Simulation summary

| crystal | system | functional | remark | result |
|---|---|---|---|---|
| two-atom system of uncharged Ti and Se in free space | collision: head-on, energy: CM frame, electronic state: lowest found | scalar-relativistic CCSD(T) | not checked against measurements; less sure, as one determinant describes the pair poorly | r_min(E = 100 eV) 1.030 Å |
| ZnEt2 adsorbed on a free monolayer of WSe2 | molecular adsorption, coverage 0.66 nm⁻² | HSE06-D3//r²SCAN+rVV10 | not checked against measurements | ΔE_ads (negative means binding) -0.79 eV |
| Si | oxygen interstitial complexed with a substitutional platinum dopant, charge state +1, Cs symmetry | RPBE at r²SCAN's lattice | - | average distance between the defect O and its 2 neighbouring Si atoms in a supercell of 64 lattice sites sampled at a single k-point 1.635 Å |
| bare Co(0001) | (benzene)(1,3-cyclohexadiene)ruthenium adsorbed, 0.84 nm² cell | transition-state theory on optB88-vdW//r²SCAN+rVV10 | not checked against measurements; crowded by its periodic images; the adsorbed molecule has a nearly broken bond | kB T² d ln k_des/dT for molecular desorption at 250 °C 1.92 eV; log10 of the molecular desorption rate constant in s⁻¹ at 150 °C -5.2; log10 of the molecular desorption rate constant in s⁻¹ at 250 °C -0.8; log10 of the molecular desorption rate constant in s⁻¹ at 350 °C 2.2; log10 of the molecular desorption rate constant in s⁻¹ at 450 °C 4.3 |